Computed values

r2SCAN meta-GGA run on interstitial C near the interface of Al2O3 on 4H-SiC(0001), 0.5 Å into the amorphous Al2O3 from interface 2, the C face, (000-1), of 4H-SiC against Al2O3, bonded to 1 C + 3 Si at charge +2, bonded to 2 Al + 1 C + 1 Si at charge -4 (remark: one site in one model; shallow levels aren't counted; includes a wider rearrangement of the stack; involves a charge that breaks a bond of the interface's own; its depth differs with its charge) finished: most stable defect charge state at the valence-band edge of 4H-SiC = 2 e, lowest-formation-energy charge state at the 4H-SiC conduction band minimum = -3 e
r2SCAN meta-GGA run on ruthenium aluminide (Pm3̄m, No. 221), Hf diffusing by the vacancy mechanism, Al-site substitutional–vacancy pair, vacancy also on the Al site (remark: not checked against measurements; a structure wasn't relaxed in its final electronic state; activation energies built on it missed their lab check) finished: migration energy for three-dimensional diffusion = 3.59 eV, highest saddle-point energy for solute jumps, relative to the most stable solute–vacancy pair = 3.59 eV
HSE06 on r2SCAN geometries run on amorphous oxide of Ga and Zn in the atomic ratio 1:1, O atom (bonded to 2 Ga and 1 Zn at 1.80 to 1.95 Å), defect-free, melt-quenched sample 3 (remark: such values missed their lab check; a learned potential made the glass) finished: ¹⁷O quadrupolar coupling constant C_Q = 5.40 MHz
r2SCAN molecular dynamics run on chlorinated α-Al2O3(0001), with 5.1 terminal Cl and 5.1 bridging OH per nm², recoil ejection of Cl from the surface, momentum imparted along the outward normal to the topmost atom, Cl, held to the surface by 1 Cl-Al bond, 1.37 nm² surface cell at 0 K (remark: not checked against measurements) finished: threshold energy for recoil ejection = 6.32 eV, ratio of the threshold recoil energy T_th to the fixed-atom removal energy E_rem = 1.17
ωB97X-D3(BJ) run on transition state of the gas-phase silylation Cu(dmap)2 + SiHCl3 → Cu(SiCl3)(dmap) + Hdmap, doublet path, step 2 of 2; Hdmap: 1-dimethylamino-2-propanol, dmap: 1-dimethylamino-2-propoxide finished: r_H–O (bond formed during the reaction) = 1.01 Å, Mayer bond order of the H–O bond formed in the reaction = 0.77
PBEsol on HSE06 geometries run on gallium(III) nitride, Cd on the Ga site neighboring In on the Ga site, charge 0, spin 1/2, about Cs symmetry, nucleus: Ga with 4 N at 1.89 to 1.95 Å, 3.91 Å from the atom with the most spin, mean of 2 alike (remark: the isotropic part lacks core polarization) finished: isotropic hf interaction constant a of ⁶⁹Ga = -24.5 MHz, axial hyperfine coupling constant b of ⁶⁹Ga (with A∥ = a + 2b) = -1.05 MHz
optB88-vdW//rev-vdW-DF2 run on decomposition of adsorbed SiCl₂N(CH₃)₂ to adsorbed N(CH₃)₂ and adsorbed SiCl₂ on Si/Ti-terminated Ti₅Si₃(0001) (remark: the same calculation in rev-vdW-DF2 missed its lab check; the program warned about an electronic state) finished: reaction barrier measured from the adsorbed reactant = 1.35 eV
RPBE on r2SCAN geometries run on titanium diboride (P6/mmm, No. 191), La diffusing by the vacancy mechanism, Ti-site substitutional–vacancy pair, vacancy also on the Ti site (remark: the same calculation in r2SCAN missed its lab check; may not be converged with the cell's size) finished: activation energy for diffusion with a frozen-in vacancy concentration = 5.21 eV
r2SCAN meta-GGA run on CoTi (Pm3̄m, No. 221), interstitial C atom, lowest-energy site, C coordinated by 2 Co and 4 Ti (remark: run without spin, though r2SCAN and PBEsol would make the crystal ferromagnetic) finished: d_min(C-Co) = 1.90 Å, d_min(C-Ti) = 2.05 Å, distance from C to the nearest ideal Co lattice site = 1.48 Å
RPBE on rescaled r2SCAN geometries run on niobium phosphide (I4₁md, No. 109), unsupported (100) film with a thickness of 1.84 nm, made, 11-layer slab at 300 K, current in the [010] direction (remark: not checked against measurements; functionals differ widely on its moments; very sensitive to the Fermi level; another spin state competes) finished: ballistic conductance per unit width = 4.15 G₀/nm, ballistic electrical conductance divided by cross-section area = 0.174 ×10¹⁵ S/m², ballistic conductance per unit area relative to bulk = 2.80, electrical conductivity normalized to the bulk value for the same constant relaxation time = 1.47
rev-vdW-DF2 run on SiHI₂ adsorbed on CsCl-type RuSi(110), Ru/Si termination, F precoverage 14.4 nm⁻², slab cell with a surface area of 0.97 nm² (remark: the surface itself rearranges; the layer rearranges into a lower form than its reference; an adsorbed state may be short-lived; the layer has a lower arrangement that the search missed; the search may have missed a lower arrangement of the layer; may include a further rebuilding of the surface; the layer is metastable) finished: nearest surface Ru distance from adsorbate I = 2.88 Å, nearest surface Si distance from adsorbate I = 3.09 Å, nearest surface Ru distance from adsorbate Si = 2.49 Å, d_min(Si_ads-Si_surf) = 2.76 Å, d_max(I-Si) within the adsorbate = 2.55 Å, intramolecular Si–H bond length of the adsorbed species = 1.48 Å
r2SCAN meta-GGA run on W_Ni substitutional defect at the Σ5 (310)[001] symmetric tilt GB in NiSi₂ (fluorite), solute at its minimum-energy site, area per solute 0.92 nm² finished: r_min(W–Si) measured from the solute = 2.47 Å, r_min(W–Ni) measured from the solute = 2.75 Å, q_Bader of the W solute = 0.38 e, Hirshfeld magnetic moment of the tungsten solute = 0.00 μ_B, W solute Voronoi volume = 13.1 Å3